DFT results

1. Co1 Ge1 Ir1 Ti1 in No. 119: SevenNet-l3i5 (machine-learned potential) lowest Γ-point phonon frequency excluding acoustic modes (imaginary reported as negative) 56.01 cm^-1
2. Pd1 S1 Se1 in No. 156: DFT-LDA (remark: doubtful: it includes the strain energy of another functional's geometry) alloy formation enthalpy from the P-3m1 parent compounds PdSe2 and PdS2 1.976 meV per atom
3. SnGeSe4 in P1, Sb substituting for Se (site 3 of 4), 1 in 24: DFT (r2SCAN) calculated largest gap near EF 0.727 eV, calculated gap between the highest occupied and lowest unoccupied levels 0.000 eV
4. (100)-oriented Co1 Ni2 Zn1 surface in No. 139, 7.1 Å film: DFT-LDA density of states within about 0.2 eV of the Fermi energy 1.413 states/eV per atom, highest spin moment of any atom 1.813 μB
5. Al1 Rb1 S2 in No. 40: PET-MAD-S 1.6 (machine-learned potential) volume per atom 32.0 Å³/atom
6. Au1 Ga1 Ni2, (100)-oriented film, about 9 Å thick (on the ordered crystal's own axes), with Pt for the outermost Ni: DFT (PBEsol) vacuum work function 4.98 eV
7. Mg2 S8 Sc1 Ti3 in No. 166, neutral titanium vacancy (VTi), 28-atom cell: hybrid DFT (HSE06) density of states within about 0.4 eV of the Fermi energy 0.196 states/eV per atom
8. Sc2Pt9Zn in P4/mmm, neutral H interstitial, 24-atom cell, from the pure elements: DFT-LDA (remark: doubtful: it includes the strain energy of another functional's geometry) energy of formation -0.12 eV